Computed values

| compound | space group | system | theory | remark | result |
|---|---|---|---|---|---|
| Co2NiSi6 | P-3m1 | at 4 GPa | optB88-vdW | - | volume 12.7 Å³ per atom |
| Pb8PdZn | #21 | +1.6% biaxial strain in the (010) plane | PBEsol | doubtful: the k-mesh, or the interpolation on it, may be too coarse | density of states within about 0.2 eV of the Fermi level 0.505 states/eV per atom |
| O8Si3Sn | #65 | +1.2% uniaxial strain along [100] | SCAN | - | volume 8.8 Å³ per atom |
| Al2AsP | #160 | - | GFN1-xTB (tight binding) | - | shear modulus (Hill average) 33.59 GPa; Young's modulus (Hill average) 86.65 GPa; elastic constant C11 122.1 GPa; elastic constant C12 47.34 GPa; elastic constant C13 38.04 GPa; elastic constant C33 127.5 GPa |